First-principles data

Task: estimate the r2SCAN+rVV10 result for cubic CCa3Cl3Li [Pm-3m].
Answer: volume 20.2 Å³ per atom

Task: estimate the r2SCAN result for orthorhombic AgF5LuNa [Pmc2_1].
Answer: calculated energy band gap 3.31 eV

Task: estimate the r2SCAN+rVV10 result for hexagonal NSTa [P6_3mc].
Answer: net spin moment 0.00 Bohr magnetons per atom

Task: estimate the r2SCAN result for Li2NiH7 [Fm-3m].
Answer: net spin moment 0.00 Bohr magnetons per atom

Q: What does HSE06 give for demicheleite-(Cl) (BiClS) [Pnma]?
A: The calculated E_g^dir is 2.58 eV.
Experiment gives BiClS (Pnma) a band gap of 1.89 eV (SbSI type).

Q: What does PBE give for hexagonal MoN2Sr [P6_3/mmc]?
A: The net spin moment is 0.00 Bohr magnetons per atom.

Task: estimate the r2SCAN result for YFe4P2 [P42/mnm].
Answer: net spin moment 1.47 Bohr magnetons per atom

Task: estimate the G₀W₀@r2SCAN result for La2MgPdO6 [R-3] (start: r²SCAN).
Answer: smallest direct energy gap from single-shot GW with r²SCAN orbitals and eigenvalues 3.67 eV and E_g,dir − E_g (G0W0 on r2SCAN) 0.00 eV

Task: estimate the PBE result for monoclinic F6LiMn2 [C2/c].
Answer: density 3.62 g/cm3, energy relative to competing phases 8 meV/atom and E_coh 4.34 eV/atom

Task: estimate the PBEsol result for rhombohedral BaS2Sr [R-3m] (compare: mixture).
Answer: PBEsol equilibrium volume 29.10 Å³ per atom and PBEsol formation energy -2.163 eV/atom

Task: estimate the r2SCAN+U result for Na2MnGeO4 [Pc].
Answer: formation energy per atom -2.02 eV/atom

Q: What does r2SCAN+rVV10 give for orthorhombic O7STe2 [Pmn2_1]?
A: The density is 4.65 g/cm3, the energy relative to competing phases is -45 meV/atom and the E_coh is 4.07 eV/atom.
Experimentally, O7STe2 (Pmn21) has a density of 4.61 g/cm³ (calculated from X-ray cell).

Task: estimate the PBE result for monoclinic B3ErO6 [P2_1].
Answer: formation energy per atom -2.69 eV/atom

Task: estimate the PBE result for cubic Br6Cs2Th [Fm-3m] (compare: mixture).
Answer: DFT-PBE energy gap E_g 4.02 eV

Q: What does r2SCAN give for hexagonal Cr3P2SiTa3 [P-62m]?
A: The bulk modulus K is 254 GPa.

Q: What does HSE06 give for Li3IrO4 [P-1]?
A: The electronic band gap at the HSE06 level is 1.71 eV.

Q: What does r2SCAN give for tetragonal ClMnO3Sr2 [P4/nmm] (remark: the magnetic order is undecided)?
A: The net spin moment is 0.57 Bohr magnetons per atom.

Task: estimate the r2SCAN+U result for Cs3K2Co2F12 [Pm].
Answer: volume 18.0 Å³ per atom

Task: estimate the r2SCAN+rVV10 result for RbNbI3 [P63/mmc].
Answer: density 4.97 g/cm3, energy relative to competing phases 85 meV/atom and E_coh 3.36 eV/atom

Task: estimate the PBE result for hexagonal FeS6Ta3 [P6_322].
Answer: volume 16.7 Å³ per atom

Q: What does r2SCAN+U give for Cs2MnF6 [Fm-3m] (remark: the magnetic order is undecided)?
A: The largest atomic magnetic moment is 2.50 μ_B, the saturation magnetization is 0.20 T and the energy of the lowest non-ferromagnetic order relative to the ferromagnetic state is 0.0 meV per magnetic atom.

Task: estimate the HSE06+D3 result for tetragonal HfO4Pb [I4_1/a].
Answer: net spin moment 0.00 Bohr magnetons per atom

Q: What does r2SCAN+rVV10 give for Tm3TiBi5 [P63/mcm]?
A: The formation energy per atom is -0.68 eV/atom.

Q: What does r2SCAN+rVV10 give for hexagonal CrF6Rb2 [P6_3mc]?
A: The shear elastic modulus is 14 GPa and the Young modulus is 35 GPa.

Task: estimate the r2SCAN+rVV10 result for HgZnGeSe4 [I-4].
Answer: formation energy per atom -0.43 eV/atom

Q: What does PBE give for rhombohedral Bi2Te3 [R-3m]?
A: The calculated energy band gap is 0.59 eV.
As measured, it has a band gap of 0.15 eV (300 K).

Q: What does r2SCAN give for cubic CoCs2I6Na [Fm-3m]?
A: The volume is 39.4 Å³ per atom.

Q: What does r2SCAN+rVV10 give for rhombohedral AgCdLuTe3 [R3m]?
A: The density is 6.78 g/cm3, the energy relative to competing phases is 43 meV/atom and the E_coh is 3.56 eV/atom.

Q: What does HSE06 give for hexagonal Au2RbSb [P6_222]?
A: The volume is 46.2 Å³ per atom.

Q: What does DD-r2SCANH with spin-orbit coupling give for orthorhombic F3Li2Rb [Cmc2_1]?
A: The calculated energy band gap is 13.06 eV.

Q: What does G₀W₀@r2SCAN give for monoclinic NaH2BCO5 [P2_1]?
A: The calculated E_g,dir − E_g (G0W0, no excitonic effects) is 0.23 eV.

Q: What does r2SCAN give for orthorhombic CsRbS2 [Imm2]?
A: The formation energy per atom is -1.10 eV/atom.